We ran r2SCAN+rVV10 shifted to the HSE06 gap on (S8)3(AsI3) in R3m and found that its refractive index at 589 nm (across c) is 2.62 and its refractive index at 589 nm (along c) is 2.08. In the lab, it shows a refractive index of 2.3036 (at 589 nm, in the basal plane) and a refractive index of 1.8636 (at 589 nm, along c). When PbCPH6Br3 in Pm is calculated with r2SCAN shifted to the HSE06 gap+SOC, the refractive index at 589 nm (at 38° from a) is 2.37, the refractive index at 589 nm (along b) is 2.45 and the refractive index at 589 nm (at 32° from c) is 2.51.